La2FeSbO7 in Imma / r2SCAN+U shifted to the HSE06 gap / refractive index at 589 nm for light polarized along a: 2.16 / refractive index nb at 589 nm: 2.08 / RI at 589 nm (along c): 2.10
Tl2AgF8 in C2/m / r2SCAN shifted to the HSE06 gap / refractive index (589 nm, 32° from c): 1.77 / refractive index nb at 589 nm: 1.77 / RI at 589 nm (vibration direction 20° from a): 1.93
C20H28S4 in P-1 / r2SCAN+rVV10 shifted to the HSE06 gap / refractive index (589 nm, 43° from c): 1.67 / index of refraction at 589 nm along a principal axis tilted 23° from b: 1.95 / RI at 589 nm (vibration direction 34° from a): 2.05
FrAgAu2S2 in C2/m / r2SCAN+rVV10 shifted to the HSE06 gap / refractive index (589 nm, 11° from c): 2.35 / RI at 589 nm (vibration direction 15° from a): 2.56 / refractive index nb at 589 nm: 2.68
Fe2V2O7 in C2/m / r2SCAN+U shifted to the HSE06 gap / RI at 589 nm (vibration direction 35° from a): 2.32 / refractive index nb at 589 nm: 2.47 / refractive index (589 nm, 23° from c): 2.53
Ag2IrCl2F4 in P-1 / r2SCAN shifted to the HSE06 gap / RI at 589 nm (vibration direction 27° from a): 1.82 / index of refraction at 589 nm along a principal axis tilted 39° from b: 1.98 / refractive index (589 nm, 57° from c): 2.04
CaBiAlO4 in Cmcm / r2SCAN shifted to the HSE06 gap / refractive index at 589 nm for light polarized along a: 2.12 / refractive index nb at 589 nm: 2.19 / RI at 589 nm (along c): 2.18
C18H14N2O2S2 in P21/c / r2SCAN+rVV10 shifted to the HSE06 gap / RI at 589 nm (vibration direction 15° from a): 1.72 / refractive index nb at 589 nm: 1.98 / refractive index (589 nm, 12° from c): 3.13
ErSeI in Pmmn / r2SCAN+rVV10 shifted to the HSE06 gap / refractive index at 589 nm for light polarized along a: 2.46 / refractive index nb at 589 nm: 2.47 / RI at 589 nm (along c): 2.33
NaCaBiBr6 in P-31c / r2SCAN+rVV10 shifted to the HSE06 gap / refractive index at 589 nm (E ⊥ c): 2.08 / RI at 589 nm (along c): 2.05
RbCeAgS3 in Cmcm / r2SCAN+rVV10 shifted to the HSE06 gap / refractive index at 589 nm for light polarized along a: 3.13 / refractive index nb at 589 nm: 2.45 / RI at 589 nm (along c): 3.41
CdI2-type vanadium dichloride in P-3m1 / r2SCAN+U+rVV10 shifted to the HSE06 gap / refractive index at 589 nm (E ⊥ c): 1.93 / RI at 589 nm (along c): 1.85
Mg14FeVO16 in Pmmm / r2SCAN+U shifted to the HSE06 gap / refractive index at 589 nm for light polarized along a: 1.79 / refractive index nb at 589 nm: 1.83 / RI at 589 nm (along c): 1.77
Zn4AsNBr2 in I-4 / r2SCAN shifted to the HSE06 gap / refractive index at 589 nm (E ⊥ c): 2.53 / RI at 589 nm (along c): 2.46
Rb2KAg3P2 in R-3m / r2SCAN+rVV10 shifted to the HSE06 gap / refractive index at 589 nm (E ⊥ c): 3.48 / RI at 589 nm (along c): 2.86
NiSnTeO6 in P-31c / r2SCAN+U shifted to the HSE06 gap / refractive index at 589 nm (E ⊥ c): 2.12 / RI at 589 nm (along c): 2.06
Cs4CaMg3F12 in R-3m / r2SCAN shifted to the HSE06 gap / refractive index at 589 nm (E ⊥ c): 1.50 / RI at 589 nm (along c): 1.49
Gd3U2O10 in Cm / r2SCAN+U shifted to the HSE06 gap / refractive index nb at 589 nm: 2.40 / RI at 589 nm (vibration direction 9° from a): 2.41 / 589 nm index of refraction with vibration direction nearly normal to (001): 2.67
Ni(IO3)2·2H2O in Pbca / r2SCAN+rVV10 shifted to the HSE06 gap / refractive index at 589 nm for light polarized along a: 1.85 / refractive index nb at 589 nm: 1.92 / RI at 589 nm (along c): 1.93
HgInSeI in P3m1 / r2SCAN+rVV10 shifted to the HSE06 gap / refractive index at 589 nm (E ⊥ c): 2.85 / RI at 589 nm (along c): 3.26
Sr2ScWO6 in R-3 / r2SCAN+U shifted to the HSE06 gap / refractive index at 589 nm (E ⊥ c): 1.93 / RI at 589 nm (along c): 1.95
CeTiO3Cl in C2/m / r2SCAN+U shifted to the HSE06 gap / RI at 589 nm (vibration direction 51° from a): 2.01 / refractive index nb at 589 nm: 2.02 / refractive index (589 nm, 34° from c): 2.08
YAl2N3 in Cmc21 / r2SCAN shifted to the HSE06 gap / refractive index at 589 nm for light polarized along a: 2.27 / refractive index nb at 589 nm: 2.24 / RI at 589 nm (along c): 2.23
CaPbLa2O6 in R3 / r2SCAN shifted to the HSE06 gap / refractive index at 589 nm (E ⊥ c): 2.12 / RI at 589 nm (along c): 2.06
dicesium trisulfide in Cmc21 / r2SCAN+rVV10 shifted to the HSE06 gap / refractive index at 589 nm for light polarized along a: 2.24 / refractive index nb at 589 nm: 1.93 / RI at 589 nm (along c): 2.02
CsNaCuAs in P21/m / r2SCAN+rVV10 shifted to the HSE06 gap / refractive index (589 nm, 30° from c): 2.68 / refractive index nb at 589 nm: 3.31 / RI at 589 nm (vibration direction 40° from a): 3.16
Pb2SBr2 in Cmcm / r2SCAN shifted to the HSE06 gap + SOC / refractive index at 589 nm for light polarized along a: 2.95 / refractive index nb at 589 nm: 2.89 / RI at 589 nm (along c): 2.96
CsNaV2O6 in C2/c / r2SCAN shifted to the HSE06 gap / refractive index (589 nm, 12° from c): 1.78 / refractive index nb at 589 nm: 1.86 / RI at 589 nm (vibration direction 26° from a): 1.89
CsRb2TiF7 in P4/mbm / r2SCAN shifted to the HSE06 gap / refractive index at 589 nm (E ⊥ c): 1.52 / RI at 589 nm (along c): 1.53
Fr5ReO6 in C2/m / r2SCAN shifted to the HSE06 gap / RI at 589 nm (vibration direction 6° from a): 2.13 / refractive index nb at 589 nm: 2.15 / 589 nm index of refraction with vibration direction nearly normal to (001): 2.19
Li4GaAl3O8 in R-3m / r2SCAN shifted to the HSE06 gap / refractive index at 589 nm (E ⊥ c): 1.73 / RI at 589 nm (along c): 1.70
RaLa3Ni2O8 in Amm2 / r2SCAN+U shifted to the HSE06 gap / refractive index at 589 nm for light polarized along a: 1.47 / refractive index nb at 589 nm: 1.39 / RI at 589 nm (along c): 2.37